Calculated properties

AgInPt2 (No. 65)
functional: r2SCAN
mean interband ε2 from 800 to 2500 nm: 19

CaMo6Te6 (No. 174)
functional: r2SCAN+rVV10
shear modulus: 26.8 GPa
Young's modulus: 67.6 GPa
Poisson ratio: 0.26
density: 6.96 g/cm³
hydrostatic bulk modulus: 40.7 GPa
universal anisotropy index: 2.3